Task: estimate the r²SCAN molecular dynamics result for the recoil ejection of AlBr from the surface of surface obtained by adding 3.6 Br atoms per nm² to bare Al(111) (kick along the outward normal to the group AlBr as a whole with ligands that it shared with its neighbours, which has 9 Al-Al and 1 Br-Al bonds to the surface and whose Al lies 2.66 Å below the highest atom, 0.83 nm² cell at 0 K) (remark: not checked against measurements).
Answer: outward E_kin of AlBr after escape (estimate for 3.212 eV recoil) 0.10 eV, outward E_kin of AlBr after escape (estimate for 3.334 eV recoil) 0.17 eV, outward E_kin of AlBr after escape (estimate for 3.552 eV recoil) 0.29 eV and outward E_kin of AlBr after escape (estimate for 4.107 eV recoil) 0.83 eV